Q: What does PBEsol on HSE06 geometries give for the vacancy-Ba pair (V_O–Ba_Hf) in monoclinic hafnium oxide (space group #14) (charge -3, spin 1/2, on the O site with 3 Hf at a mean 2.08 Å, about C1 symmetry, nucleus: Hf with 6 O at 2.02 to 2.32 Å, 3.25 Å from the atom with the most spin)?
A: The atomic spin population (Voronoi partitioning) is 0.082 electrons.

Q: What does PBEsol on HSE06 geometries give for the Sn-As pair (Sn_Si–As_Si) in quartz (silica) (space group #154) (charge 0, spin 1/2, about C1 symmetry, nucleus: Si with 4 O at 1.60 to 1.63 Å, 3.18 Å from the atom with the most spin) (remark: this charge is never the stable one)?
A: The atomic spin population (Voronoi partitioning) is 0.009 electrons.

Q: What does r2SCAN on HSE06 geometries give for a Ni atom occupying a Si lattice site (Ni_Si) in 3C-silicon carbide (3C polytype, charge +1, spin 1/2, about C3v symmetry, nucleus: Si with 4 C at 1.87 to 1.91 Å, 3.08 Å from the atom with the most spin, mean of 6 alike)?
A: The atomic spin population (Voronoi partitioning) is 0.001 electrons.

Task: estimate the r2SCAN on HSE06 geometries result for a vanadium atom occupying a Ga lattice site in β-gallium oxide (charge 0, spin 1, on the Ga site with 6 O at a mean 2.00 Å, about Cs symmetry, nucleus: V with 6 O at 1.95 to 2.09 Å, part of the defect and with the most spin).
Answer: atomic spin population (Voronoi partitioning) 1.841 electrons

Q: What does r2SCAN on HSE06 geometries give for substitutional Au (Au_C) in diamond (carbon) (charge 0, spin 3/2, about Td symmetry, nucleus: Au with 4 C at 1.91 Å, part of the defect and with the most spin)?
A: The atomic spin population (Voronoi partitioning) is 0.616 electrons.

Task: estimate the r2SCAN on HSE06 geometries result for an Ir atom occupying a Ge lattice site (Ir_Ge) in tetragonal germanium dioxide (charge +1, spin 1, about D2h symmetry, nucleus: Ir with 6 O at 1.92 to 1.93 Å, part of the defect and with the most spin).
Answer: atomic spin population (Voronoi partitioning) 1.073 electrons

Q: What does PBEsol on HSE06 geometries give for the Sb-S pair (Sb_Si–S_Si) in diamond cubic silicon (charge 0, spin 1/2, about C3v symmetry, nucleus: Si with 4 Si at 2.36 Å, 4.46 Å from the atom with the most spin, mean of 3 alike) (remark: the cell is far too small for this state)?
A: The atomic spin population (Voronoi partitioning) is 0.003 electrons.

Task: estimate the DD-PBE0 on HSE06 geometries result for a Fe atom occupying an Y lattice site (Fe_Y) in cubic yttrium oxide (charge +1, spin 2, on the Y site with 6 O at a mean 2.28 Å, about Ci symmetry, nucleus: Y with 6 O at 2.25 to 2.43 Å, 3.48 Å from the atom with the most spin, mean of 2 alike).
Answer: atomic spin population (Voronoi partitioning) 0.002 electrons

Q: What does PBEsol on HSE06 geometries give for the vacancy-N pair (V_O–N_O) in hexagonal lanthanum oxide (charge 0, spin 1/2, on the O site with 6 La at a mean 2.73 Å and the O site with 4 La at a mean 2.39 Å, about Cs symmetry, nucleus: La with 6 O at 2.30 to 2.74 Å, 5.66 Å from the atom with the most spin)?
A: The atomic spin population (Voronoi partitioning) is 0.112 electrons.

Task: estimate the HSE06 result for a Co atom occupying a Hf lattice site (Co_Hf) in HZO (HfZrO4) (space group #7) (polar orthorhombic phase, Hf and Zr in alternate (001) planes, charge -2, spin 3/2, about C1 symmetry, nucleus: Hf with 7 O at 2.04 to 2.30 Å, 3.71 Å from the atom with the most spin).
Answer: atomic spin population (Voronoi partitioning) 0.002 electrons and d contribution to the site's PAW-sphere spin magnetisation 0.002 electrons

Q: What does PBEsol on HSE06 geometries give for a Cr atom occupying a Zr lattice site (Cr_Zr) in monoclinic zirconia (space group #14) (charge 0, spin 1, about C1 symmetry, nucleus: Zr with 7 O at 2.06 to 2.28 Å, 3.27 Å from the atom with the most spin)?
A: The atomic spin population (Voronoi partitioning) is 0.009 electrons.

Q: What does DD-PBE0 on HSE06 geometries give for the Li-Ge pair (Li_Al–Ge_Al) in wurtzite aluminum nitride (charge +1, spin 1, about C1 symmetry, nucleus: Al with 4 N at 1.86 to 1.89 Å, 1.89 Å from the atom with the most spin) (remark: the ground state is unsure)?
A: The atomic spin population (Voronoi partitioning) is -0.002 electrons.